Simulation summary

formula	case	functional	remark	forward activation energy [eV]	back-reaction barrier, Eb,rev [eV]	energy of reaction (final minus initial state) [eV]
threefold-coordinated Si atom (O_3≡Si•) near the interface of SiO2 on Si(001) (model 4)	3.8 Å into the amorphous SiO2 from interface 1, total charge 0, reaction: Si• + H2 → Si-H + H	r²SCAN+rVV10	one path at one site in one model; the same calculation in HSE06 missed its lab check	0.41	0.12	0.28